Calculations on orthorhombic AgPdSc (space group No. 63) (+1.5% shear strain between [010] and [100]) with PET-MAD-S 1.6 (machine-learned potential) yield an energy difference ΔE with respect to the unstrained lattice of 0.701 meV atom⁻¹ and a shearing stress (τ) of 0.839 GPa.
Calculations on cubic Zn4YCa (space group No. 216) with PBEsol yield a resistivity ρ at 300 K of 21.9 micro-ohm cm.
Calculations on monoclinic PdTeO3 (space group No. 11) (+1% biaxial strain in the (001) plane) with r2SCAN+rVV10 yield a lowest Γ-point phonon frequency excluding acoustic modes (imaginary reported as negative) of 89.40 cm^-1.
Calculations on tetragonal Al2ZnV (space group No. 119) with HSE06 yield a single-crystal elastic constant C13 of 56.45 GPa, a single-crystal elastic constant C33 of 239.9 GPa, a single-crystal elastic constant C44 of 94.75 GPa, a ν (Hill average) of 0.233, a longitudinal wave velocity of the polycrystalline aggregate of 6.862 km s⁻¹ and a vt (polycrystal) of 4.048 km s⁻¹.
With r2SCAN, we obtain for RbPSe3 (space group Immm) a lowest Γ-point phonon frequency excluding acoustic modes (imaginary reported as negative) of 23.61 cm^-1.
Calculations on Na2ScCl5 (space group P4/mmm) with PET-OMat-S (machine-learned potential) yield an atomic volume of 30.3 A^3/atom.
With SevenNet-0 (machine-learned potential), we obtain for FeCo2PtN (space group P4/mmm) a lowest Γ-point phonon frequency excluding acoustic modes (imaginary reported as negative) of 90.52 cm^-1.
Calculations on Pt2PdGe (space group Fmmm) with PBEsol (remark: without LO-TO splitting) yield a maximum zone-center phonon frequency (no LO-TO splitting) of 248 cm^-1.
With LDA, we obtain for cubic cesium cadmium trichloride (space group No. 221) (remark: without LO-TO splitting) a maximum zone-center phonon frequency (no LO-TO splitting) of 261 cm^-1.
With HSE06, we obtain for tetragonal Al4Ir5Ge (space group No. 123) (-1% uniaxial strain along [110]) (remark: doubtful) an energy difference ΔE with respect to the unstrained lattice of 1.274 meV atom⁻¹.
With PBEsol, we obtain for monoclinic AlGaZn2 (space group No. 12) (at 16 GPa) a lowest Γ-point phonon frequency excluding acoustic modes (imaginary reported as negative) of 95.68 cm^-1.
With HSE06, we obtain for rocksalt gallium mononitride (+2% uniaxial strain along [001], other dimensions held) a theoretical Eg^dir of 3.704 eV. Experimentally, unstrained GaN (wurtzite, P63mc) has a band gap of 3.42 eV (300 K).
With DD-r2SCANH, we obtain for zincblende magnesium selenide (-1.6% biaxial strain in the (001) plane) a theoretical Eg^dir of 4.482 eV. In experiments on unstrained MgSe (zincblende, F-43m), the band gap is 4.0 eV.
With r2SCAN, we obtain for orthorhombic AgY2Si (space group No. 38) an average DOS within approximately ±0.2 eV of the Fermi level of 0.627 states/eV per atom, a mean Fermi speed of 2.838 10⁵ m/s, an intraband plasma frequency ωp (isotropic average) of 2.556 eV and a directionally averaged resistivity–mean free path product of 29.22 10⁻¹⁶ Ω m².
Calculations on trigonal Y2BaS3 (space group No. 164) with PBEsol yield a bulk modulus K of 80 GPa.
Calculations on rhombohedral IrEuGe2 (space group No. 166) with WC yield a theoretical band-gap energy of 0.00 eV.